a free-standing (101) film of 6 cation layers cut from tetragonal (P42/nmc) HfO2, indexed on a 3.6 × 3.6 × 5.2 Å cell, bare, doped with 1 Ta for Hf and 1 N for O per 45 Å² cell, dopants in the outermost cation layer / r²SCAN on r²SCAN+rVV10 geometries (remark: not checked against measurements; the doped film is only metastable) / solution energy (taking up monoclinic TaON and giving off monoclinic HfO2) 0.226 eV per Ta / change in the vacuum level difference across the slab relative to the undoped slab (surface closer to the dopants minus surface farther away) 0.08 eV